Calculated properties

MACE-MPA-0 (machine-learned potential) run on rhombohedral Pb3GeO8 (R-3) finished: ΔHf = -1.09 eV atom⁻¹
optB88-vdW run on monoclinic intermetallic NiCu2 (C2/m), on the lattice of PtCu2 finished: calculated band gap = 0.00 eV